{"formula": "LaYCu2", "sg": "P4/mmm", "xc": "DFT (LDA)", "calculated energy band gap [eV]": 0.0}
{"formula": "Hf2GaC", "sg": "P63/mmc, #194", "xc": "DFT (PBEsol)", "mean atomic volume [Å3/atom]": 16}